DFT results

compound; space group; system; method; remark; E_surf [J/m2]; experiment
WC-type NbN (11-20) surface; -; 7.3 Å thin film; MACE-MPA-0 (machine-learned potential); -; 2.40; -
TiO2-B (100) surface; -; 17.6 Å thin film; SevenNet-0+D3(BJ) (machine-learned potential); -; 0.99; TiO2 (rutile, P42/mnm): mean surface energy 2.2 J/m² (surface enthalpy)
MnS2; Pa-3; (001) surface, 8.3 Å film; GGA-PBE; -; 0.77; -
TaSiC2 (11-20) surface; No. 156; 6.4 Å thin film; GGA-PBE; -; 1.84; -
PdNi; R-3m; (11-20) surface, 8.0 Å film; DFT-LDA; -; 2.52; -
Cd2ZnSe3; I-4m2; (100) surface, 6.4 Å film; GGA-PBEsol; doubtful: it includes the strain energy of another functional's geometry; 0.38; -
Zn2PI (11-20) surface; No. 160; 6.0 Å thin film; PET-MAD-S 1.6 (machine-learned potential); -; 0.38; -
NiFeLi2O4 (100) surface; No. 119; 3.9 Å thin film; DFT-LDA; -; 0.86; -
Mg2Cl3Br (11-20) surface; No. 187; 8.6 Å thin film; DFT-LDA; doubtful: it includes the strain energy of another functional's geometry; 0.18; -
Ag; Fm-3m; (110) surface, 5.7 Å film; rev-vdW-DF2; doubtful: it includes the strain energy of another functional's geometry; 1.18; Ag (Fm-3m): mean surface energy 1.14 J/m² (crystal-vapour)
Cu2AgPt (110) surface; No. 25; 4.4 Å thin film; PET-OMAD-S (machine-learned potential); -; 1.42; -
Co2NiSi6 (11-20) surface; No. 164; 3.8 Å thin film; r²SCAN; -; 1.72; -
monoclinic wolframite NbScO4 (001) surface; -; 5.1 Å thin film; r²SCAN; -; 1.27; -
antifluorite Na2Se (110) surface; No. 225; 14.5 Å thin film; PET-OMAD-S (machine-learned potential); -; 0.37; -
Pt2GeSi (100) surface; No. 31; 3.6 Å thin film; PET-OMAD-S (machine-learned potential); -; 1.16; -
γ-CuI (110) surface; -; 6.3 Å thin film; PET-OMAD-S (machine-learned potential); -; 0.12; -